DFT results

r2SCAN meta-GGA gives a dilute Th solute in Zr8N5 (P-4m2) a heat of solution of Th on Zr's site of 1.07 eV, a heat of solution of Th on Zr's site at saturation of 1.07 eV and a change of volume by one atom of Th on Zr's site of 9.9 Å³.